Calculated properties

[PBEsol + transition-state theory with r²SCAN vibrations] bcc Mo(321) surface vacancy, ideal cut (remark: the same calculation in r2SCAN missed its lab check on pure metals' adatoms; a lower path may exist): log10 of the defect's own diffusion coefficient in cm²/s at 300 °C (across [-111]) = -23.3, log10 of the surface mass-transport diffusivity δD in cm³/s at 100 °C (across [-111]) = -51.1, log10 of the surface mass-transport diffusivity δD in cm³/s at 300 °C (across [-111]) = -36.0, log10 of the surface mass-transport diffusivity δD in cm³/s at 400 °C (across [-111]) = -31.9